Simulation summary

DFT (PBEsol) gives MgLaLuO4 (I4mm) an a-axis lattice constant of 3.808 Å, a c of 11.97 Å, a density of 7.694 g cm⁻³ and a mean distance to the closest neighbouring atom of 2.045 Å. DFT (PBEsol) predicts that Ga5As4Sb (Imm2) (+1% isotropic strain within the (010) plane) has an a-axis lattice constant of 4.114 Å, a lattice constant b of 20.24 Å, a c of 5.797 Å, a density of 5.298 g cm⁻³, a mean distance to the closest neighbouring atom of 2.475 Å and a distance from arsenic to the closest atom in its first coordination shell of 2.456 Å. DFT (PBE) gives HfZr3O8 (Amm2) (-1% isotropic strain within the (001) plane) an a-axis lattice constant of 3.572 Å, a lattice constant b of 7.145 Å, a c of 10.56 Å, a density of 7.148 g cm⁻³, a mean distance to the closest neighbouring atom of 2.062 Å and a distance from zirconium to the closest atom in its first coordination shell of 2.061 Å. DFT (PBE) predicts that La2Au2SnAs (P-6m2) has an a-axis lattice constant of 4.671 Å, a c of 8.136 Å, a density of 9.349 g cm⁻³, a mean distance to the closest neighbouring atom of 2.913 Å, a distance from arsenic to the closest atom in its first coordination shell of 2.697 Å and a distance from arsenic to the furthest atom in its first coordination sphere of 2.697 Å. DFT (r2SCAN) gives Sn2WSiO8 (R3m) (at 1 GPa) an a-axis lattice constant of 5.793 Å, a c of 32.36 Å, a density of 3.058 g cm⁻³, a mean distance to the closest neighbouring atom of 1.751 Å, a distance from silicon to the closest atom in its first coordination shell of 1.589 Å and a distance from silicon to the furthest atom in its first coordination sphere of 1.627 Å. r2SCAN+D3(BJ) predicts that Pt2Se3Te (P-3m1) (+1% isotropic strain within the (0001) plane) has an a-axis lattice constant of 3.861 Å, a c of 20.09 Å, a density of 9.664 g cm⁻³, a mean distance to the closest neighbouring atom of 2.574 Å, a distance from platinum to the closest atom in its first coordination shell of 2.545 Å and a distance from platinum to the furthest atom in its first coordination sphere of 2.657 Å. PBE+D3(BJ) gives Ti2Cl3I3 (Amm2) (under uniaxial strain of +0.5% in the [100] direction) an a-axis lattice constant of 5.947 Å, a lattice constant b of 11.59 Å, a c of 6.877 Å, a density of 4.083 g cm⁻³, a mean distance to the closest neighbouring atom of 2.548 Å and a distance from titanium to the closest atom in its first coordination shell of 2.418 Å. DFT (PBEsol) gives Ga3AlAs4 (Amm2) an a-axis lattice constant of 4.027 Å, a lattice constant b of 8.047 Å, a c of 11.36 Å, a density of 4.834 g cm⁻³, a mean distance to the closest neighbouring atom of 2.461 Å and a distance from arsenic to the closest atom in its first coordination shell of 2.457 Å. DFT (r2SCAN) predicts that Zn2AsBr (R-3m) has an a-axis lattice constant of 3.852 Å, a c of 19.15 Å, a density of 5.782 g cm⁻³ and a mean distance to the closest neighbouring atom of 2.647 Å. PBE+U gives CaCo3Ir4O12 (Im-3) an a-axis lattice constant of 7.577 Å. DFT (PBE) predicts that YGaAlN3 (P21) (under uniaxial strain of +1.6% in the [010] direction) has an a-axis lattice constant of 5.827 Å, a lattice constant b of 5.307 Å, a c of 5.884 Å, a density of 4.782 g cm⁻³, a mean distance to the closest neighbouring atom of 1.974 Å and a distance from nitrogen to the closest atom in its first coordination shell of 1.894 Å. PBE+D3(BJ) predicts that anti-litharge CuI (under uniaxial strain of +1% in the [110] direction) has an a-axis lattice constant of 4.036 Å, a c of 6.251 Å, a density of 6.214 g cm⁻³, a mean distance to the closest neighbouring atom of 2.660 Å, a distance from iodine to the closest atom in its first coordination shell of 2.660 Å and a distance from iodine to the furthest atom in its first coordination sphere of 2.660 Å. In experiments on unstrained CuI (marshite, F-43m), the density is 5.63 g/cm³.